Si(100)-(2×1), with one Cl on each dimer atom, surface Si atom (bonded to Cl and 2 Si, and to C of the adsorbate; 1.8 Å below the adsorbate-free surface's top heavy atom) beside reacted benzaldehyde (inserted into a surface Si-Si bond), coverage 0.85 per nm² by PBEsol ΔSCF on r2SCAN+rVV10 geometries (remark: its lab check passed, but had no case like this; other products may be lower) -> Si 2p3/2 core ionization energy (relative to the vacuum level of the surface with no adsorbate, calibrated using one experimental peak) 105.75 eV, ΔE_B(Si 2p3/2) relative to the substrate line 0.74 eV